Compound  Space group  System  Method  Remark  Result
orthorhombic zinc tungsten nitride Zn3WN4  #31  tungsten vacancy (V_{W}), in equilibrium with the competing phases the host would decompose into  r2SCAN with HSE06 band edges  further charges may be stable  ΔE_f(q = +4) with the Fermi energy at the VBM 2.78 eV; ΔE_f(q = +3) with the Fermi energy at the VBM 3.55 eV; ΔE_f(q = +2) with the Fermi energy at the VBM 3.61 eV; ΔE_f(q = +1) with the Fermi energy at the VBM 5.67 eV; ΔE_f(q = 0) with the Fermi energy at the VBM 7.06 eV; ΔE_f(q = -1) with the Fermi energy at the VBM 9.71 eV
tetragonal cadmium zinc sulfide CdZnS2 (001) surface  #122  top layer Cd (out of CdZn), then 2 S, from the bulk band edges  DFT-HSE06  -  ionisation energy 6.03 eV
Pb0.867Cd0.133S  #225  random-alloy phase  r2SCAN+rVV10  -  energy of mixing 12.2 meV per atom; regular-solution interaction parameter 0.211 eV per shared site; density 7.41 g/cm³; relative volume of mixing ΔV_mix/V_Vegard 0.3 %
cubic intermetallic MgIn3 (100) surface  #221  top layer 2 In, then MgIn  DFT-r2SCAN  -  work function Φ 4.17 eV
trigonal intermetallic Sr3Mg2In (0001) surface  #164  top layer a half-occupied layer of Mg, then Sr and Mg  DFT-r2SCAN  -  work function Φ 2.71 eV
Pb0.933Cd0.067S  #225  random-alloy phase  DFT-HSE06  -  computed band gap E_g 1.02 eV
CdZn7Se8  F-43m  Li on Zn's site, site 4b at 0.5 0.5 0.5  DFT-HSE06  -  (-1/0) acceptor level above the valence band 0.12 eV; (-1/0) acceptor level below the conduction band 2.09 eV
4H-SiC  P63mc  Mg on Si's site next to interstitial C  DFT-HSE06  Mg_Si–C_i(+2) can rearrange into a lower defect; Mg_Si–C_i can rearrange into a lower defect; shallow levels aren't counted  highest stable charge state q_max 2 e
RuP3O9  P-1  (01-1) surface, ending in O over P, from the bulk band edges  DFT-r2SCAN  -  ionisation energy 7.37 eV
FeNbO4  C2/m  (010) surface, ending in FeNbO4 over FeNbO4  r2SCAN+U  -  sphere-integrated magnetic moment of the topmost iron atoms 3.87 Bohr magnetons
rhombohedral intermetallic Mg4PdPt2Ag (10-11) surface  #166  top layer Mg, then Pt, Mg and Pd  DFT-r2SCAN  -  work function Φ 3.60 eV
AgCuGa2O4  P-6m2  Ag on Cu's site, in the growth that favours it most  r2SCAN with HSE06 band edges  -  ΔE_f(q = 0) with the Fermi energy at the VBM 0.15 eV
orthorhombic Ca3AsN  -  nitrogen vacancy (V_{N})  r2SCAN with HSE06 band edges  further charges may be stable  spectral width of the emission at room temperature (h⁺ capture, initial q = +1) 0.37 eV
orthorhombic Cu1 Pd1 S3 Sb1  #19  magnesium on the copper site (Mg_{Cu}), in the growth regime where the defect forms most readily  r2SCAN with HSE06 band edges  further charges may be stable  ΔE_f(q = +1) with the Fermi energy at the VBM -0.08 eV; ΔE_f(q = 0) with the Fermi energy at the VBM 1.25 eV
monoclinic HZO  #7  zirconium vacancy neighboring tungsten on the hafnium site (V_{Zr}–W_{Hf}), alloy in an ordered configuration  PBE0  some electrons of W_Hf–v_Zr(-7) may be the host's own; W_Hf–v_Zr(-7) may not be converged; some electrons of W_Hf–v_Zr(-8) may be the host's own; W_Hf–v_Zr(-8) may not be converged; the host may rearrange around W_Hf–v_Zr(-8); a level of W_Hf–v_Zr may be missing  (-8/-7) transition level above the valence band 5.97 eV
rhombohedral indium telluride In3Te4 (10-14) surface  #166  top layer a half-occupied layer of In, then Te  r2SCAN+rVV10  -  Δz of surface In (positive away from the slab center) -0.01 Å
orthorhombic calcium titanium oxide Ca2TiO4  #62  nitrogen on the oxygen site (N_{O}), 4c position, (x, y, z) = (0.05, 0.25, 0.72), growth chemical potentials minimizing the defect's E_form  r2SCAN with HSE06 band edges  further charges may be stable  ΔE_f(q = +2) with the Fermi energy at the VBM -0.33 eV; ΔE_f(q = +1) with the Fermi energy at the VBM 1.31 eV; ΔE_f(q = 0) with the Fermi energy at the VBM 2.59 eV; ΔE_f(q = -1) with the Fermi energy at the VBM 5.21 eV
monoclinic strontium magnesium rhenium oxide Sr2MgReO6 (001) surface  #12  top layer Mg, then O and, on the other side, top layer O, then Sr  DFT-r2SCAN  -  averaged surface energy E_surf 1.38 J/m²; directionally averaged mean tensile surface stress f -0.2 N/m
zinc-blende ZnS  F-43m  Zn on S's site  DFT-HSE06  -  (+1/+2) double donor level above the valence band 1.91 eV; (+1/+2) double donor level below the conduction band 1.46 eV; (0/+1) donor level above the valence band 2.17 eV; (0/+1) donor level below the conduction band 1.20 eV
monoclinic rubidium tungstate  #12  hydrogen interstitial defect (H_{i})  DFT-HSE06  -  (-1/+1) transition level above the valence band 4.33 eV; (-1/+1) transition level below the conduction band 1.84 eV
xenotime yttrium phosphate  -  nitrogen on the oxygen site (N_{O})  r2SCAN with HSE06 band edges  -  spectral width of the emission at room temperature (e⁻ capture, initial q = 0) 0.81 eV
cubic strontium platinum silicide SrPtSi (110) surface  #198  top layer Sr, then SrPtSi  DFT-r2SCAN  -  Δz of surface Sr (positive away from the slab center) -0.24 Å
gallium nitride  -  ruthenium on the gallium site (Ru_{Ga})  r2SCAN with HSE06 band edges  further charges may be stable  zero-phonon energy for hole capture at a centre of charge 0 2.34 eV; lattice reorganization energy λ (h⁺ capture, initial q = 0) 0.55 eV; average phonon energy ⟨ħω⟩ for hole trapping at a defect of charge 0 71 meV; lower bound on the Huang–Rhys factor S for hole capture in charge state 0 7.7; crossing-point barrier for nonradiative multiphonon hole capture by the center in charge state 0 1.47 eV; luminescence band maximum for radiative capture of a hole by the defect with charge 0 1.79 eV
BiCuMgS3  P21/m  (001) surface, ending in S over S and Mg  DFT-r2SCAN  -  E_surf 0.34 J/m²
marcasite iron(II) disulfide  -  sulfur vacancy (V_{S})  r2SCAN with HSE06 band edges  -  zero-phonon energy for hole capture at a centre of charge -1 1.23 eV; lattice reorganization energy λ (h⁺ capture, initial q = -1) 0.07 eV; luminescence band maximum for radiative capture of a hole by the defect with charge -1 1.17 eV; spectral width of the emission at room temperature (h⁺ capture, initial q = -1) 0.14 eV
monoclinic Br1 In1 Sb2 Se4  #12  -  r2SCAN+rVV10  -  nearest-neighbour bond length d(Sb–Se) 2.62 Å; nearest-neighbour bond length d(In–Se) 2.66 Å; nearest-neighbour bond length d(In–Br) 2.85 Å
tetragonal Bi2 Cl1 Er1 O4  #123  nitrogen on the oxygen site (N_{O})  DFT-HSE06  4f levels left out  (+2/+3) triple donor level above the valence band 0.80 eV; (+2/+3) triple donor level below the conduction band 1.65 eV; (-1/0) acceptor level above the valence band 1.33 eV; (-1/0) acceptor level below the conduction band 1.12 eV
scheelite-type yttrium orthovanadate  -  oxygen self-interstitial (O_{i})  r2SCAN with HSE06 band edges  -  (+1/+2) double donor level above the valence band 0.62 eV; (+1/+2) double donor level below the conduction band 3.78 eV; (0/+1) donor level above the valence band 1.12 eV; (0/+1) donor level below the conduction band 3.28 eV; (-2/0) transition level above the valence band 2.77 eV; (-2/0) transition level below the conduction band 1.63 eV
monoclinic magnesium chromium sulfide Mg5CrS6 (111) surface  #12  top layer Mg2S2, then MgCrS2  DFT-r2SCAN  -  computed E_gap at the surface 0.47 eV
NiAu2Bi4  R-3m  -  r2SCAN+rVV10  -  formation energy 0.05 eV per atom
zincospiroffite (Zn2Te3O8)  -  lithium on the zinc site (Li_{Zn}), in the growth regime where the defect forms most readily  r2SCAN with HSE06 band edges  further charges may be stable  defect formation energy with E_F halfway between the VBM and CBM -0.09 eV
Ag2InGaO4  P-3m1  Mg on In's site  r2SCAN with HSE06 band edges  -  number of unpaired electrons in the 0 charge state 1; number of unpaired electrons in the -1 charge state 0.00